Within phonons alone in r2SCAN, at 300 K, Ag₁₀CaZn₂ in Fmmm, #69 is found to have a mean free path of conduction electrons at 300 K with the r2SCAN meta-GGA of 15.5 nm.